compound  case  method  remark  result
a-In–Ga–Zn–O with cation ratio In:Ga:Zn = 4:1:1  O atom (neighbours In at 2.19 Å (which has 5 O), In at 2.25 Å (5 O), In at 2.29 Å (5 O), In at 2.32 Å (6 O); 1.68 Å from the defect) at an O vacancy (charge +2; the missing O was bonded to 4 In; nearest metals In at 2.0 Å, In at 2.3 Å, In at 2.5 Å, In at 2.6 Å and In at 3.1 Å), spectral broadening 1 eV, measured ZnO peak used as the energy calibration standard  r2SCAN with a full core hole  such values missed their lab check; a learned potential made the glass; includes a lasting rearrangement of the glass  onset of the O K-edge absorption (where the cross-section reaches 0.25 Mb) 531.34 eV; centroid of the O K-edge absorption (over 528 to 548 eV) 537.95 eV; peak energy of the O K-edge absorption (1st of 3 peaks) 533.0 eV; peak energy of the O K-edge absorption (2nd of 3 peaks) 538.6 eV; peak energy of the O K-edge absorption (3rd of 3 peaks) 543.5 eV
amorphous indium-gallium oxide (1:2 In:Ga)  mean spectrum of 64 random O atoms, no defects, spectrum broadened by 1 eV and calibrated in energy to the experimental ZnO peak  r2SCAN with a full core hole  such values missed their lab check; a learned potential made the glass  onset of the O K-edge absorption (where the cross-section reaches 0.25 Mb) 532.23 eV; centroid of the O K-edge absorption (over 528 to 548 eV) 538.68 eV; peak energy of the O K-edge absorption (the only peak) 534.3 eV
a-In–Ga–Zn–O with cation ratio In:Ga:Zn = 4:2:3  O atom (neighbours Ga at 1.93 Å (which has 3 O), Zn at 2.06 Å (5 O), In at 2.11 Å (6 O), In at 2.30 Å (6 O); 3.07 Å from the defect) at an O vacancy (charge 0; the missing O was bonded to 1 In, 1 Ga and 1 Zn; nearest metals Ga at 1.7 Å, Zn at 1.9 Å, In at 2.4 Å, Zn at 3.0 Å and Zn at 3.5 Å), spectral broadening 1 eV, measured ZnO peak used as the energy calibration standard  r2SCAN with a full core hole  such values missed their lab check; a learned potential made the glass  onset of the O K-edge absorption (where the cross-section reaches 0.25 Mb) 532.02 eV; centroid of the O K-edge absorption (over 528 to 548 eV) 538.57 eV; peak energy of the O K-edge absorption (1st of 2 peaks) 533.7 eV; peak energy of the O K-edge absorption (2nd of 2 peaks) 538.2 eV
amorphous In-Zn oxide (In:Zn = 1:1)  O atom (neighbours Zn at 1.98 Å (which has 4 O), Zn at 2.10 Å (4 O), In at 2.20 Å (6 O), In at 2.31 Å (5 O)), defect-free, quenched sample 5, 1 eV broadening, energy scale calibrated to ZnO's measured peak  r2SCAN with half a core hole  such values missed their lab check; a learned potential made the glass  onset of the O K-edge absorption (where the cross-section reaches 0.25 Mb) 531.45 eV; centroid of the O K-edge absorption (over 528 to 548 eV) 538.25 eV; peak energy of the O K-edge absorption (1st of 3 peaks) 533.6 eV; peak energy of the O K-edge absorption (2nd of 3 peaks) 538.2 eV; peak energy of the O K-edge absorption (3rd of 3 peaks) 546.5 eV
a-In–Ga–Zn–O with cation ratio In:Ga:Zn = 2:1:3  O atom (neighbours Zn at 1.87 Å (which has 3 O), In at 2.17 Å (6 O), In at 2.20 Å (5 O), In at 2.25 Å (5 O); 2.56 Å from the defect) at an O vacancy (charge +2; the missing O was bonded to 2 In, 1 Ga and 1 Zn; nearest metals In at 2.4 Å, In at 2.5 Å, Zn at 2.6 Å, Ga at 2.8 Å and Zn at 2.9 Å), spectral broadening 1 eV, measured ZnO peak used as the energy calibration standard  r2SCAN with half a core hole  such values missed their lab check; a learned potential made the glass  onset of the O K-edge absorption (where the cross-section reaches 0.25 Mb) 531.89 eV; centroid of the O K-edge absorption (over 528 to 548 eV) 538.62 eV; peak energy of the O K-edge absorption (1st of 4 peaks) 534.1 eV; peak energy of the O K-edge absorption (2nd of 4 peaks) 536.5 eV; peak energy of the O K-edge absorption (3rd of 4 peaks) 541.7 eV; peak energy of the O K-edge absorption (4th of 4 peaks) 544.1 eV
amorphous In-Ga-Zn oxide (In:Ga:Zn = 1:4:1)  O atom (neighbours Ga at 1.83 Å (which has 4 O), Ga at 1.87 Å (5 O), Ga at 1.97 Å (6 O)), defect-free, quenched sample 2, 1 eV broadening, energy scale calibrated to ZnO's measured peak  r2SCAN with half a core hole  such values missed their lab check; a learned potential made the glass  onset of the O K-edge absorption (where the cross-section reaches 0.25 Mb) 532.99 eV; centroid of the O K-edge absorption (over 528 to 548 eV) 539.45 eV; peak energy of the O K-edge absorption (1st of 3 peaks) 534.6 eV; peak energy of the O K-edge absorption (2nd of 3 peaks) 540.5 eV; peak energy of the O K-edge absorption (3rd of 3 peaks) 544.0 eV
amorphous indium-gallium oxide (1:5 In:Ga)  mean spectrum of 8 random O atoms, undefected host, quenched structure no. 2, broadening width 1 eV, energies corrected to reproduce the experimental peak in ZnO  r2SCAN with half a core hole  such values missed their lab check; a learned potential made the glass  onset of the O K-edge absorption (where the cross-section reaches 0.25 Mb) 532.59 eV; centroid of the O K-edge absorption (over 528 to 548 eV) 539.25 eV; peak energy of the O K-edge absorption (1st of 2 peaks) 534.9 eV; peak energy of the O K-edge absorption (2nd of 2 peaks) 539.0 eV
amorphous indium-zinc oxide (5:1 In:Zn)  O atom (neighbours Zn at 2.08 Å (which has 4 O), In at 2.09 Å (5 O), In at 2.17 Å (5 O), In at 2.37 Å (6 O)), undefected host, quenched structure no. 1, broadening width 1 eV, energies corrected to reproduce the experimental peak in ZnO  LAK with a full core hole on r2SCAN geometries  such values missed their lab check; a learned potential made the glass  onset of the O K-edge absorption (where the cross-section reaches 0.25 Mb) 531.50 eV; centroid of the O K-edge absorption (over 528 to 548 eV) 537.98 eV; peak energy of the O K-edge absorption (1st of 3 peaks) 533.1 eV; peak energy of the O K-edge absorption (2nd of 3 peaks) 537.3 eV; peak energy of the O K-edge absorption (3rd of 3 peaks) 545.8 eV
amorphous In-Ga-Zn oxide (In:Ga:Zn = 1:1:2)  O atom (neighbours Ga at 1.82 Å (which has 4 O), Zn at 2.06 Å (4 O), Zn at 2.06 Å (4 O), Zn at 2.07 Å (4 O)), defect-free, quenched sample 7, 1 eV broadening, energy scale calibrated to ZnO's measured peak  r2SCAN with a full core hole  such values missed their lab check; a learned potential made the glass  onset of the O K-edge absorption (where the cross-section reaches 0.25 Mb) 532.29 eV; centroid of the O K-edge absorption (over 528 to 548 eV) 538.87 eV; peak energy of the O K-edge absorption (1st of 3 peaks) 534.8 eV; peak energy of the O K-edge absorption (2nd of 3 peaks) 539.5 eV; peak energy of the O K-edge absorption (3rd of 3 peaks) 544.0 eV
amorphous InGaZnO4 of low density (4.75 g/cm³)  O atom (neighbours Zn at 1.91 Å (which has 4 O), In at 2.10 Å (5 O), In at 2.19 Å (6 O)), defect-free, quenched sample 6, 1 eV broadening, energy scale calibrated to ZnO's measured peak  LAK with a full core hole on r2SCAN geometries  such values missed their lab check; a learned potential made the glass  onset of the O K-edge absorption (where the cross-section reaches 0.25 Mb) 531.10 eV; centroid of the O K-edge absorption (over 528 to 548 eV) 538.22 eV; peak energy of the O K-edge absorption (1st of 2 peaks) 533.4 eV; peak energy of the O K-edge absorption (2nd of 2 peaks) 538.4 eV
amorphous In-Zn oxide (In:Zn = 2:1)  O atom (neighbours Zn at 1.99 Å (which has 4 O), In at 2.09 Å (5 O), In at 2.14 Å (5 O), In at 2.21 Å (6 O)), defect-free, quenched sample 6, 1 eV broadening, energy scale calibrated to ZnO's measured peak  r2SCAN with half a core hole  such values missed their lab check; a learned potential made the glass  onset of the O K-edge absorption (where the cross-section reaches 0.25 Mb) 531.58 eV; centroid of the O K-edge absorption (over 528 to 548 eV) 538.69 eV; peak energy of the O K-edge absorption (1st of 2 peaks) 535.9 eV; peak energy of the O K-edge absorption (2nd of 2 peaks) 539.2 eV
amorphous indium-gallium oxide (3:1 In:Ga)  O atom (neighbours Ga at 1.85 Å (which has 4 O), In at 2.08 Å (6 O), In at 2.16 Å (6 O)), undefected host, quenched structure no. 6, broadening width 1 eV, energies corrected to reproduce the experimental peak in ZnO  LAK with a full core hole on r2SCAN geometries  such values missed their lab check; a learned potential made the glass  onset of the O K-edge absorption (where the cross-section reaches 0.25 Mb) 531.97 eV; centroid of the O K-edge absorption (over 528 to 548 eV) 538.40 eV; peak energy of the O K-edge absorption (1st of 2 peaks) 533.7 eV; peak energy of the O K-edge absorption (2nd of 2 peaks) 537.7 eV
a-In–Ga–Zn–O with cation ratio In:Ga:Zn = 2:3:1  O atom (neighbours Ga at 1.93 Å (which has 4 O), In at 2.22 Å (6 O), Zn at 2.22 Å (4 O), In at 2.34 Å (6 O); 3.91 Å from the defect) at an O vacancy (charge +2; the missing O was bonded to 1 In and 2 Ga; nearest metals In at 1.9 Å, Ga at 2.5 Å, Ga at 2.6 Å, Ga at 3.0 Å and Ga at 3.3 Å), spectral broadening 1 eV, measured ZnO peak used as the energy calibration standard  r2SCAN with a full core hole  such values missed their lab check; a learned potential made the glass  onset of the O K-edge absorption (where the cross-section reaches 0.25 Mb) 532.08 eV; centroid of the O K-edge absorption (over 528 to 548 eV) 537.75 eV; peak energy of the O K-edge absorption (the only peak) 533.4 eV
a-In–Ga–Zn–O with cation ratio In:Ga:Zn = 3:2:1  O atom (neighbours Ga at 1.93 Å (which has 5 O), Ga at 1.95 Å (5 O), In at 2.27 Å (6 O), In at 2.47 Å (6 O)), undefected host, quenched structure no. 7, broadening width 1 eV, energies corrected to reproduce the experimental peak in ZnO  r2SCAN with a full core hole  such values missed their lab check; a learned potential made the glass  onset of the O K-edge absorption (where the cross-section reaches 0.25 Mb) 531.84 eV; centroid of the O K-edge absorption (over 528 to 548 eV) 538.59 eV; peak energy of the O K-edge absorption (1st of 3 peaks) 533.7 eV; peak energy of the O K-edge absorption (2nd of 3 peaks) 538.4 eV; peak energy of the O K-edge absorption (3rd of 3 peaks) 541.8 eV
amorphous indium-gallium oxide (1:1 In:Ga)  O atom (neighbours Ga at 1.90 Å (which has 5 O), Ga at 2.00 Å (5 O), In at 2.08 Å (6 O), In at 2.20 Å (6 O)), undefected host, quenched structure no. 6, broadening width 1 eV, energies corrected to reproduce the experimental peak in ZnO  r2SCAN with half a core hole  such values missed their lab check; a learned potential made the glass  onset of the O K-edge absorption (where the cross-section reaches 0.25 Mb) 532.58 eV; centroid of the O K-edge absorption (over 528 to 548 eV) 539.28 eV; peak energy of the O K-edge absorption (1st of 2 peaks) 534.9 eV; peak energy of the O K-edge absorption (2nd of 2 peaks) 541.5 eV
amorphous gallium-zinc oxide (2:1 Ga:Zn)  O atom (neighbours Ga at 1.82 Å (which has 4 O), Ga at 1.87 Å (5 O), Ga at 1.92 Å (4 O)), undefected host, quenched structure no. 3, broadening width 1 eV, energies corrected to reproduce the experimental peak in ZnO  LAK with a full core hole on r2SCAN geometries  such values missed their lab check; a learned potential made the glass  onset of the O K-edge absorption (where the cross-section reaches 0.25 Mb) 532.98 eV; centroid of the O K-edge absorption (over 528 to 548 eV) 539.04 eV; peak energy of the O K-edge absorption (1st of 2 peaks) 534.6 eV; peak energy of the O K-edge absorption (2nd of 2 peaks) 538.1 eV
a-In–Ga–Zn–O with cation ratio In:Ga:Zn = 1:3:6  O atom (neighbours Ga at 1.80 Å (which has 4 O), Zn at 1.91 Å (4 O), Zn at 1.92 Å (4 O)), undefected host, quenched structure no. 6, broadening width 1 eV, energies corrected to reproduce the experimental peak in ZnO  r2SCAN with half a core hole  such values missed their lab check; a learned potential made the glass  onset of the O K-edge absorption (where the cross-section reaches 0.25 Mb) 532.36 eV; centroid of the O K-edge absorption (over 528 to 548 eV) 539.06 eV; peak energy of the O K-edge absorption (1st of 4 peaks) 534.7 eV; peak energy of the O K-edge absorption (2nd of 4 peaks) 536.7 eV; peak energy of the O K-edge absorption (3rd of 4 peaks) 539.7 eV; peak energy of the O K-edge absorption (4th of 4 peaks) 547.0 eV
amorphous gallium-zinc oxide (1:5 Ga:Zn)  O atom (neighbours Ga at 1.89 Å (which has 4 O), Zn at 1.96 Å (4 O), Zn at 2.08 Å (5 O), Zn at 2.23 Å (4 O)), undefected host, quenched structure no. 3, broadening width 1 eV, energies corrected to reproduce the experimental peak in ZnO  r2SCAN with a full core hole  such values missed their lab check; a learned potential made the glass  onset of the O K-edge absorption (where the cross-section reaches 0.25 Mb) 532.43 eV; centroid of the O K-edge absorption (over 528 to 548 eV) 538.36 eV; peak energy of the O K-edge absorption (1st of 2 peaks) 534.7 eV; peak energy of the O K-edge absorption (2nd of 2 peaks) 545.2 eV
a-In–Ga–Zn–O with cation ratio In:Ga:Zn = 1:1:4  O atom (neighbours Zn at 1.92 Å (which has 4 O), Zn at 1.97 Å (4 O), Zn at 2.03 Å (3 O), Zn at 2.04 Å (4 O); 3.44 Å from the defect) at an O vacancy (charge 0; the missing O was bonded to 4 Zn; nearest metals Zn at 1.6 Å, Zn at 1.9 Å, Zn at 1.9 Å, Zn at 3.0 Å and In at 3.6 Å), spectral broadening 1 eV, measured ZnO peak used as the energy calibration standard  r2SCAN with half a core hole  such values missed their lab check; a learned potential made the glass  onset of the O K-edge absorption (where the cross-section reaches 0.25 Mb) 531.73 eV; centroid of the O K-edge absorption (over 528 to 548 eV) 538.54 eV; peak energy of the O K-edge absorption (the only peak) 535.9 eV
amorphous In-Ga-Zn oxide (In:Ga:Zn = 5:1:6)  O atom (neighbours Zn at 2.01 Å (which has 4 O), Zn at 2.03 Å (4 O), In at 2.04 Å (5 O), In at 2.18 Å (6 O)), defect-free, quenched sample 7, 1 eV broadening, energy scale calibrated to ZnO's measured peak  r2SCAN with half a core hole  such values missed their lab check; a learned potential made the glass  onset of the O K-edge absorption (where the cross-section reaches 0.25 Mb) 531.62 eV; centroid of the O K-edge absorption (over 528 to 548 eV) 538.64 eV; peak energy of the O K-edge absorption (1st of 4 peaks) 533.8 eV; peak energy of the O K-edge absorption (2nd of 4 peaks) 536.0 eV; peak energy of the O K-edge absorption (3rd of 4 peaks) 539.1 eV; peak energy of the O K-edge absorption (4th of 4 peaks) 541.7 eV
amorphous In-Zn oxide (In:Zn = 1:3)  O atom (neighbours Zn at 1.91 Å (which has 3 O), Zn at 1.98 Å (4 O), Zn at 2.10 Å (4 O), In at 2.36 Å (5 O); 2.61 Å from the defect) at an O vacancy (charge 0; the missing O was bonded to 2 In and 2 Zn; nearest metals Zn at 1.8 Å, In at 2.2 Å, In at 2.2 Å, Zn at 2.4 Å and Zn at 3.1 Å), 1 eV broadening, energy scale calibrated to ZnO's measured peak  r2SCAN with a full core hole  such values missed their lab check; a learned potential made the glass; it may ionize in a larger cell  onset of the O K-edge absorption (where the cross-section reaches 0.25 Mb) 531.40 eV; centroid of the O K-edge absorption (over 528 to 548 eV) 538.52 eV; peak energy of the O K-edge absorption (1st of 4 peaks) 533.2 eV; peak energy of the O K-edge absorption (2nd of 4 peaks) 534.7 eV; peak energy of the O K-edge absorption (3rd of 4 peaks) 543.9 eV; peak energy of the O K-edge absorption (4th of 4 peaks) 546.0 eV
amorphous gallium-zinc oxide (1:1 Ga:Zn)  O atom (neighbours Ga at 1.88 Å (which has 4 O), Zn at 1.97 Å (4 O), Ga at 2.00 Å (6 O)), undefected host, quenched structure no. 7, broadening width 1 eV, energies corrected to reproduce the experimental peak in ZnO  r2SCAN with a full core hole  such values missed their lab check; a learned potential made the glass  onset of the O K-edge absorption (where the cross-section reaches 0.25 Mb) 532.21 eV; centroid of the O K-edge absorption (over 528 to 548 eV) 538.50 eV; peak energy of the O K-edge absorption (1st of 3 peaks) 534.9 eV; peak energy of the O K-edge absorption (2nd of 3 peaks) 538.4 eV; peak energy of the O K-edge absorption (3rd of 3 peaks) 542.1 eV
a-In–Ga–Zn–O with cation ratio In:Ga:Zn = 1:2:1  O atom (neighbours Ga at 1.83 Å (which has 4 O), Zn at 1.90 Å (4 O), In at 2.13 Å (5 O)), undefected host, quenched structure no. 6, broadening width 1 eV, energies corrected to reproduce the experimental peak in ZnO  LAK with a full core hole on r2SCAN geometries  such values missed their lab check; a learned potential made the glass  onset of the O K-edge absorption (where the cross-section reaches 0.25 Mb) 531.92 eV; centroid of the O K-edge absorption (over 528 to 548 eV) 538.63 eV; peak energy of the O K-edge absorption (the only peak) 537.2 eV
amorphous gallium-zinc oxide (5:1 Ga:Zn)  O atom (neighbours Ga at 1.80 Å (which has 4 O), Ga at 1.81 Å (4 O); 3.35 Å from the defect) at an O vacancy (charge 0; the missing O was bonded to 3 Ga; nearest metals Ga at 1.5 Å, Ga at 1.7 Å, Ga at 2.4 Å, Ga at 3.1 Å and Ga at 3.4 Å), spectral broadening 1 eV, measured ZnO peak used as the energy calibration standard  LAK with a full core hole on r2SCAN geometries  such values missed their lab check; a learned potential made the glass  onset of the O K-edge absorption (where the cross-section reaches 0.25 Mb) 531.86 eV; centroid of the O K-edge absorption (over 528 to 548 eV) 538.17 eV; peak energy of the O K-edge absorption (1st of 3 peaks) 536.0 eV; peak energy of the O K-edge absorption (2nd of 3 peaks) 538.2 eV; peak energy of the O K-edge absorption (3rd of 3 peaks) 545.4 eV